First-principles data

We ran BLYP on a neutral Ti vacancy (site 1 of 2) in LiInTi2O6 [R3] (40-atom cell) and found that its net spin magnetisation per cell is 4 μ_B and its largest on-site spin moment is 0.655 μ_B.
When a (11-20)-oriented trigonal InAlN₂ surface [P3m1] (t_film = 5.0 Å) is calculated with SevenNet-l3i5 (machine-learned potential), the specific surface energy is 1.4 J/m^2.
When cubic Ga₄SbP₃ [P-43m] is calculated with GFN1-xTB (tight binding), the volume is 24 Å³/atom.
We ran AM05 on a neutral In-on-Sc antisite in rhombohedral ScInN₂ [R-3m] (28-atom cell, chemical potentials of the pure elements) (remark: doubtful: it includes the strain energy of another functional's geometry) and found that its ΔEf is 4.4 eV.
When a sheet of Pb5SnO6 [Pm] (2 layers) is calculated with rVV10 (remark: doubtful), the electron affinity is 2.4 eV.
We ran DFT-PBE on rhombohedral Ag₂TaSbO₆ [R-3] and found that its volume is 12 Å³/atom.
When monoclinic FeCoPtNi [Cm] is calculated with DFT-PBEsol, the mean nearest-neighbour (NN) distance of platinum for a coordination number of 12 is 2.572 Å and the mean nearest-neighbour (NN) distance of cobalt for a coordination number of 12 is 2.560 Å.
We ran hybrid DFT (HSE06) on the (110) surface of chalcopyrite AgInSe2 [I-42d] (6.6 Å film) and found that its computed band gap is 2.2 eV. When bulk AgInSe2 (chalcopyrite, I-42d) is measured, the band gap is 1.24 eV.
We ran DFT-PBEsol on monoclinic ScInAl₂O₆ [Cm] and found that its mass per unit volume is 4.457 g/cm³, its average distance from each atom to its closest neighbor is 1.836 Å, its lattice constant a is 12.73 Å, its cell parameter along the b axis is 3.144 Å, its c lattice constant is 5.886 Å and its conventional unit-cell parameter β is 101.7 deg.
When a (1 1 1)-oriented cubic LuIn₃ surface [Pm-3m] (t_film = 5.2 Å) is calculated with BLYP, the computed band gap is 0.0 eV. Measurements on bulk LuIn3 (AuCu3 type, Pm-3m) find a band gap of 0 eV (a metal, no gap).
When a sheet of monoclinic TiSnSe₄ [P2/m] (layer count 1) is calculated with LDA (VWN), the density of states within about 0.2 eV of the Fermi energy is 0.222 states/eV per atom.
We ran PBE+D3 on a sheet of monoclinic Mg₂SnBr₆ [C2/m] (layer count 1) (remark: doubtful: it includes the strain energy of another functional's geometry) and found that its formation energy from the elements is -1.4 eV atom⁻¹.
We ran DFT-PBE on K-site Sr in rhombohedral perovskite KNbO₃ (site fraction 1/7) (remark: doubtful: it includes the strain energy of another functional's geometry) and found that its substitution energy E_sub is -2.1 eV.
When Ga substituting for Si in Ti2SiGe [Pmmm] (12.5% Ga) is calculated with DFT-PBEsol, the density of states within about 0.4 eV of the Fermi energy is 0.631 states/eV per atom.
We ran DFT (r2SCAN) on the (010) surface of SrCaCd4Sb4 [C2/m] (7.0 Å film) and found that its electron affinity is 3.5 eV.
When monoclinic LaYAg₂W₄O₁₆ [C2] is calculated with SevenNet-0 (machine-learned potential), the isotropic shear modulus μ (Hill approximation) is 21.52 GPa, the modulus of elasticity (Hill average) is 58.95 GPa, the highest Γ-point phonon frequency of the simulation cell is 873.6 cm-1 and the energy of mixing ΔE_mix (reference states: LaAgW₂O₈ and YAgW₂O₈, both in space group C2/m) is 4.201 meV atom⁻¹.